DFT results

With PBE, we obtain for BaRh₃B₂ [P6/mmm, hexagonal] an energy of formation of -0.43 eV/atom.
With r²SCAN, we obtain for KLiI2 [Pna21] an energy of formation of -1.52 eV/atom.
Calculations on BaNi2 [P6/mmm] with r²SCAN yield an energy of formation of 0.14 eV/atom.
Calculations on hexagonal lithium tetrahydroborate with r²SCAN yield an energy of formation of -0.34 eV/atom. Experiment gives LiBH4 (Pnma) a formation enthalpy of -190.8 kJ/mol (298 K).
With r²SCAN, we obtain for Zr2Pt2GaBi [P-4m2] an energy of formation of -0.97 eV/atom.
Calculations on Sc₂TiPt₃ [Cmmm, orthorhombic] with r²SCAN yield an energy of formation of -1.17 eV/atom.
With r²SCAN, we obtain for Tl3IF2 [P-3m1] an energy of formation of -1.43 eV/atom.
With HSE06, we obtain for BaCuScTe3 [Cmcm] an energy of formation of -1.38 eV/atom.
Calculations on silver tetrachloroaluminate [I4̄2m, tetragonal] with r²SCAN+rVV10 yield an energy of formation of -1.46 eV/atom.
Calculations on Ba₄PtGa₂ [R3̄m, rhombohedral] with r²SCAN yield an energy of formation of -0.58 eV/atom.
Calculations on Ca₃Au₃SnAs₂ [P6̄2m, hexagonal] with r²SCAN yield an energy of formation of -0.89 eV/atom.
With r²SCAN, we obtain for CoAlV2O8 [Cm] an energy of formation of -2.40 eV/atom.